Simulation summary

We ran ωB97M(2)//PBE0-D3(BJ) on the gas-phase reaction InMe2(dmp) + H2O → InMe(OH)(dmp) + CH4 (dmp: 3-dimethylaminopropyl) (remark: not checked against measurements; the barrier from the reactants' complex may be much higher) and found that its activation enthalpy at 298 K (one step, from separated reactants) is 68.6 kJ/mol.
We ran PW6B95-D3(BJ)//ωB97X-D3(BJ) on the gas-phase reaction RuO4 + Si(OH)2(OSiH3)2 → RuO3(OSi(OH)(OSiH3)2)(OH) (second reactant: a molecular model of a geminal silanol; surface modeled: silica) (remark: not checked against measurements) and found that its activation enthalpy at 298 K (from separated reactants, singlet path) is 115.9 kJ/mol.
We ran r2SCAN meta-GGA on the 10 non-hydroxyl O atoms (those within 4 Å of the defect) at interstitial H (charge +1; as a hydroxyl; nearest metals Zn at 2.5 Å, Ga at 2.6 Å, Zn at 2.6 Å, In at 2.6 Å and In at 2.8 Å) in low-density amorphous InGaZnO<sub>4</sub> (4.75 g/cm³) (remark: not checked against measurements; a learned potential made the glass; without the cell's charged background, about 0.2 eV higher per unit of positive charge) and found that its mean initial-state O 1s binding-energy shift (relative to the same atoms without the defect) is 0.17 eV.
We ran r2SCAN ΔSCF on r2SCAN+rVV10 geometries on a C atom (bonded to 3 H and N; one of 8 alike) of intact adsorbed Sn(NMe2)4 on Ir(111) (clean surface) (θ = 0.98 nm⁻²) (remark: its lab check passed, but had no case like this; partly dissociated, with a bond stretched by over 18%; at best metastable, as a reacted form is lower; a charge-transfer final state, so the main line may lie higher) and found that its core-level C 1s binding energy (from the Fermi level, calibrated to one measured line) is 285.00 eV.
We ran B2GP-PLYP-D3(BJ)//ωB97X-D3(BJ) on gaseous Mo(iPrCp)2 (name: bis(isopropylcyclopentadienyl)molybdenum) (remark: this method's mean absolute error is over its lab check's limit) and found that its adiabatic ionization energy is 5.67 eV.
When interstitial oxygen (O<sub>i</sub>) in α-quartz silica (charge +1, spin 1/2, about C1 symmetry, nucleus: O with 2 Si at 1.58 to 1.64 Å, 3.59 Å from the atom with the most spin) is calculated with r2SCAN on HSE06 geometries, the quadrupole coupling eQVzz/h of ¹⁷O is -4.97 MHz and the net spin on the atom (in its Voronoi cell) is 0.030 electrons.
When the gas-phase reaction Al(OAc)3 → Al(OAc)2 + OAc is calculated with PBE0-D3(BJ) (remark: not checked against measurements), the bond dissociation enthalpy at 298 K is 553.9 kJ/mol and the reaction entropy at 298 K and 1 bar is 204 J/(mol K).
When the gas-phase reaction GeCl3(NiPr2) → GeHCl3 + iPrN=CMe2 is calculated with ωB97M-V//PBE0-D3(BJ) (remark: not checked against measurements), the reaction enthalpy at 298 K is 90.5 kJ/mol, the Gibbs energy of reaction at 298 K and 1 bar is 34 kJ/mol, the Gibbs energy of reaction at 500 K and 1 bar is -6 kJ/mol and the Gibbs energy of reaction at 700 K and 1 bar is -45 kJ/mol.
We ran PBEsol on rescaled r2SCAN cells on amorphous W<sub>64</sub>B<sub>20</sub>N<sub>16</sub> (non-spin-polarized DFT) (remark: not checked against measurements; a learned potential made the glass) and found that its density is 16.25 g/cm³.
When an In atom (in CH3In; bonded to C, and to 3 O of the surface) of reacted InMe3 (split into CH3In (on O) and 2 × CH3 (on Al)) on clean α-Al<sub>2</sub>O<sub>3</sub>(0001) (θ = 0.73 nm⁻²) is calculated with r2SCAN on r2SCAN+rVV10 geometries (remark: other products may be lower), the Bader charge of In (ground state) is 1.61 e, the Bader charge of In (with the core hole, counting its charge) is 2.00 e and the adsorbate's gain of Bader electrons with the core hole (which overstates the charge transfer) is 0.28.
We ran HISS on a regular Si atom (as a self-trapping site) near the interface of monoclinic HfO2(001) on amorphous SiO2 (0.6 Å into the amorphous SiO2 from interface 1, at a site bonded to 4 O) (remark: one site in one model; includes a wider rearrangement of the stack; the carrier is trapped on other atoms nearby; the same calculation in HSE06 missed its lab check) and found that its effective correlation energy U (charge -1) is -0.92 eV.
When zincblende GaN with 33.3% Sc cation substitution (fully relaxed, single Ga<sub>32</sub>Sc<sub>16</sub>N<sub>48</sub> SQS) is calculated with DFT (PBEsol), the lattice constant a is 4.614 Å.
When amorphous indium gallium zinc oxide with In:Ga:Zn = 1:1:4 is calculated with HSE06 hybrid DFT (remark: a learned potential made the glass; this method's gaps are too narrow, to judge by measurements; larger cells give narrower gaps), the calculated gap with tail states is 2.37 eV.
When the reaction 1/2 N2(g) → N(surface) on initially clean Cu(110) after adsorption of 5.6 N atoms per nm² (in-plane supercell area: 0.72 nm2) is calculated with RPBE//r2SCAN+rVV10 (remark: r2SCAN+rVV10 missed its lab check; a rebuilt layer, which a real surface needn't reach), the mean reaction energy (from zero up to this coverage) is 1.00 eV and the mean reaction energy (from 2.8 per nm² up to this coverage) is 0.67 eV.
We ran HSE06 hybrid DFT on tetragonal YRh<sub>2</sub>Si<sub>2</sub> [I4/mmm] (remark: not checked against measurements) and found that its ballistic conductance per area (across the (001) plane) is 0.563 ×10¹⁵ S/m², its ballistic conductance per area (across the (100) plane) is 0.402 ×10¹⁵ S/m², its ballistic conductance per area (across the (110) plane) is 0.386 ×10¹⁵ S/m², its ballistic conductance per area (across the (101) plane) is 0.426 ×10¹⁵ S/m², its ballistic conductance per area (across the (111) plane) is 0.410 ×10¹⁵ S/m² and its ballistic conductance per area (mean over all planes) is 0.457 ×10¹⁵ S/m².
When the reaction Si-Si + H2O → Si-OH + H-Si of one molecule with one Si-Si bond in a-SiC:H with 42 at.% H (modeled as Si<sub>40</sub>C<sub>44</sub>H<sub>60</sub>) (at one 2.41 Å bond picked as typical, with the attacked Si bonded to 3 C and 1 Si, and the leaving Si to 3 C and 1 Si at angles of 100°, 104° and 118° to the bond, before the molecule comes) is calculated with r2SCAN+rVV10 (remark: the glass is a bond-switching model), the Bader charge of the attacked Si is 2.09 e and the Bader charge of the leaving Si is 1.99 e.
When the reaction Ta(N(CH3)2)2(NH3)* → Ta(N(CH3)2)2* + NH3* on N-terminated ε-TaN(10-11) is calculated with r2SCAN+rVV10//rev-vdW-DF2 (remark: the same calculation in rev-vdW-DF2 missed its lab check), the activation barrier from the adsorbed reactant is 0.82 eV.
When an O atom (neighbours In at 2.08 Å (which has 4 O), Zn at 2.09 Å (5 O), In at 2.11 Å (5 O), In at 2.52 Å (6 O)) in a-InGaZnO (In:Ga:Zn = 10:1:1) (pristine structure from quench run 3, 1 eV line broadening, absolute energy scale set by the measured peak of ZnO) is calculated with r2SCAN with a full core hole (remark: not checked against measurements; a learned potential made the glass), the peak cross-section of the O K-edge absorption (1st of 4 peaks) is 0.96 Mb, the peak cross-section of the O K-edge absorption (2nd of 4 peaks) is 0.87 Mb, the peak cross-section of the O K-edge absorption (3rd of 4 peaks) is 0.85 Mb and the peak cross-section of the O K-edge absorption (4th of 4 peaks) is 0.45 Mb.
We ran r2SCAN+rVV10 on rescaled rev-vdW-DF2 geometries on one Ta atom filling a monovacancy 4.5 Å beneath the Pd(111) surface (remark: the same calculation in rev-vdW-DF2 missed its lab check on pure metals) and found that its substitution energy (Ta taken from solid Ta, Pd returned to solid Pd) is -3.24 eV.
We ran ωB97X-D3(BJ) on gaseous C6F14⁺ (doublet, cation of: perfluorohexane) and found that its least positive Hirshfeld charge on one F atom is -0.04 e, its most positive Hirshfeld charge on one F atom is 0.02 e, its least positive Hirshfeld charge on one C atom is 0.16 e, its most positive Hirshfeld charge on one C atom is 0.25 e, its lowest Hirshfeld spin population on one F atom is 0.01 and its highest Hirshfeld spin population on one F atom is 0.07.
We ran scalar-relativistic Hartree-Fock on a free pair of neutral lutetium and thallium atoms (zero of energy at infinitely separated atoms, lowest electronic state obtained) (remark: not checked against measurements; lacks spin-orbit coupling, which matters here) and found that its interaction energy (2 Å apart) is 6.703 eV, its interaction energy (2.2 Å apart) is 2.780 eV, its interaction energy (2.4 Å apart) is 0.733 eV and its interaction energy (2.6 Å apart) is -0.288 eV.
When rhombohedral Rh<sub>3</sub>InPbS<sub>2</sub> [R-3m] (geometry optimized at the r²SCAN level) is calculated with HSE06 + Boltzmann transport with a constant mean free path (remark: the same calculation in r2SCAN missed its lab check; a component's sign depends on the scattering that is assumed; so anisotropic that a polycrystal's value can lie far from the mean), the ordinary weak-field Hall coefficient at 295 K (negative if electron-like) (field along a) is 1.76 ×10⁻¹⁰ m³/C, the ordinary weak-field Hall coefficient at 295 K (negative if electron-like) (field along c) is -26.8 ×10⁻¹⁰ m³/C and the ordinary weak-field Hall coefficient at 295 K (negative if electron-like) (averaged over directions) is -7.76 ×10⁻¹⁰ m³/C.
When the initial uptake of HfCl4 after the inhibitor (dimethylamino)trimethylsilane (100 Pa; a full layer wherever it stays) on Cu(100) (clean) vs. a-SiO<sub>2</sub> (4.1 OH nm⁻²) (p<sub>precursor</sub> = 10 Pa) is calculated with transition-state theory on r2SCAN+rVV10 (no better than guessing on published processes) (remark: this method missed its lab check on sticking probabilities; first steps on ideal surfaces, not a film's selectivity; one patch of a glass that a learned potential made; the limits are for a further step that takes 1 s or no time; the slab has a lower form; this approach missed its lab check on selectivity; uptake on Cu(100) is rough; uptake on SiO2 may be too high), the lower limit of log10 of the uptake rate on Cu(100) over that on SiO2 (150 °C) is 9.3, the lower limit of log10 of the uptake rate on Cu(100) over that on SiO2 (250 °C) is 5.4, the upper limit of log10 of the uptake rate on Cu(100) over that on SiO2 (150 °C) is 10.7 and the upper limit of log10 of the uptake rate on Cu(100) over that on SiO2 (250 °C) is 9.1.
We ran transition-state theory on optB88-vdW//r2SCAN+rVV10 on methoxo(methyl)bis(methylcyclopentadienyl)hafnium adsorbed on a full inhibitor layer of trimethoxy(propyl)silane (bound by Si(nPr)(OMe)3 → SiC6H15O3* + ½ H2; 1.9 per nm²), less one molecule per cell, on bare Ru(0001) slab (1.57 nm² periodic slab model) (remark: not checked against measurements; with estimated vibrations) and found that its Arrhenius activation energy of molecular desorption (250 °C) is 1.73 eV, its log10 of the rate constant of molecular desorption in s⁻¹ (150 °C) is 0.7, its log10 of the rate constant of molecular desorption in s⁻¹ (250 °C) is 4.7 and its log10 of the rate constant of molecular desorption in s⁻¹ (350 °C) is 7.3.
We ran HISS on interstitial gold (Au<sub>i</sub>) in beta-silicon nitride (spin magnetic moments of 1 and 0 μB in charge states 0 and -1, respectively) (remark: such values missed their lab check) and found that its vertical emission energy if radiative (electron capture at charge 0) is 1.55 eV, its vertical photoionization energy (electron release from charge -1) is 3.35 eV, its vertical emission energy if radiative (hole capture at charge -1) is 3.28 eV and its vertical photoionization energy (hole release from charge 0) is 5.07 eV.
We ran r2SCAN+rVV10 on HNEt2 adsorbed on bare TiN(100) (molecularly adsorbed at 0.86 per nm²) and found that its net Bader charge on the adsorbate is -0.01 e and its work function change on adsorption is -0.64 eV.
We ran r2SCAN meta-GGA on interstitial N at the coincidence interface of tetragonal MoSi2(110) with bcc Ta(110) (one solute atom per 1.06 nm², matched at 3:7 surface cells, rotated by 24.7°, Ta strained by 1.4% and -3.1%) (remark: not checked against measurements; an idealized interface, with no sites tried inside the Ta; the conductor would break within itself first) and found that its free-surface segregation energy from an interstitial site in bulk MoSi2 (negative if bound) (solute on the MoSi2 fracture surface) is -4.64 eV.
We ran r2SCAN+rVV10 on polar o-Hf<sub>0.5</sub>Zr<sub>0.5</sub>O<sub>2</sub> co-doped with cation-site Y (3.12%) and anion-site H (1.56%) (fully relaxed, single Zr<sub>16</sub>Hf<sub>15</sub>YO<sub>63</sub>H SQS) and found that its mean Bader charge of Y is 2.23 e, its mean Bader charge of Hf is 2.73 e, its mean Bader charge of Zr is 2.69 e, its mean Bader charge of O is -1.36 e and its mean Bader charge of H is -0.65 e.
When the reaction SiCl3F* → SiCl2F* + Cl* on Si-terminated C54-TiSi2(111) is calculated with harmonic transition-state theory on RPBE//rev-vdW-DF2 (remark: the reactant is unbound in this method, so this means little), the log10 of the forward rate constant in s⁻¹ (200 °C) is 2.8, the log10 of the forward rate constant in s⁻¹ (300 °C) is 4.4 and the log10 of the forward rate constant in s⁻¹ (400 °C) is 5.6.
We ran rev-vdW-DF2//r2SCAN+rVV10 on the reaction CH4(g) → CH3* + H* (dissociative adsorption; CH3 goes to the Ga adatom and H to the N rest atom) at an adatom and the nearest rest atom (bare Ga and bare N) on clean GaN(000-1)-2×2 with Ga adatoms (1.05 nm² cell) (remark: not checked against measurements) and found that its adsorption energy before reaction (negative if bound) is -0.13 eV and its reaction energy (from the separated reactants to the product) is -2.32 eV.
When the reaction Si-O + HF → Si-F + H-O of one molecule with one Si-O bond in amorphous Hf2Si2O5N2 (at one 1.64 Å bond picked for a low transition state and for a low product, with the attacked Si bonded to 3 O and 1 N, and the leaving O to 1 Si and 2 Hf at angles of 90° and 138° to the bond) is calculated with PBE0-D3(BJ) on r2SCAN+rVV10 geometries (remark: a learned potential made the glass; the attacked bond doesn't fully break), the calculated gap of the cell at Γ (at the transition state) is 4.99 eV and the calculated gap of the cell at Γ (in the product) is 5.01 eV.
We ran r2SCAN-D4//ωB97X-D3(BJ) on the gas-phase ion-pair formation e⁻ + NMe2Pr → CH2NMe2⁺ + C2H5⁻ + e⁻ (parent molecule: N,N-dimethylpropylamine) (remark: not checked against measurements) and found that its thermochemical threshold energy at 0 K is 9.09 eV.